Simulation summary

1. β-Si$_3$N$_4$(0001) with 6.0 × 10¹⁴ NH$_2$/cm² and 6.0 × 10¹⁴ NH/cm², etch step (*N)2(*NH)Si(OCH3) + HF(g) + H2O(g) → (*N)2(*NH)SiF + CH3OH(g) + H2O(g) (HF replacing OCH3, with H2O as the proton's relay), cell area 1.50 nm²: transition-state theory on HSE06-D3(BJ)//r2SCAN+rVV10 with a CCSD(T) cluster correction (remark: r2SCAN+rVV10 missed its lab check on barriers; a lower path may exist; a proton is already shared or passed in the adsorbed state) log10 of the rate constant of crossing the barrier in s⁻¹ (from the adsorbed state, 25 °C) -20.5, log10 of the rate constant of crossing the barrier in s⁻¹ (from the adsorbed state, 250 °C) -7.1, log10 of the rate constant of crossing the barrier in s⁻¹ (from the adsorbed state, 600 °C) 0.0
2. α-cristobalite SiO2(101) with 4.9 single silanols per nm², reaction O-GeH3* + O3 → O-GeH2(OOOH)* (oxidant's insertion; following O-H* + Ge2H6 → O-GeH3* + GeH4; the grafted Ge is bonded to one O of the surface; GeH3 = germyl), 1.63 nm² cell: transition-state theory on ωB97M-V//r2SCAN+rVV10 (remark: not checked against measurements; one determinant describes ozone poorly) log10 of the rate constant of crossing the barrier in s⁻¹ (from the adsorbed state, 300 °C) 7.2, log10 of the rate constant of crossing the barrier in s⁻¹ (from the adsorbed state, 400 °C) 7.8
3. Si(110) with one H on each top Si atom, etch step (*Si)(*SiH)2SiI + I(g) → (*SiH)2SiI2 + *Si• (I• breaking the Si-Si back bond), 1.25 nm² supercell: transition-state theory on HSE06-D3(BJ)//r2SCAN+rVV10 with a ωB97M-V cluster correction (remark: r2SCAN+rVV10 missed its lab check on barriers; semilocal DFT tends to lower or remove radicals' barriers) log10 of the rate constant of crossing the barrier in s⁻¹ (from the adsorbed state, 25 °C) -2.4, log10 of the rate constant of crossing the barrier in s⁻¹ (from the adsorbed state, 250 °C) 4.2, log10 of the rate constant of crossing the barrier in s⁻¹ (from the adsorbed state, 600 °C) 7.7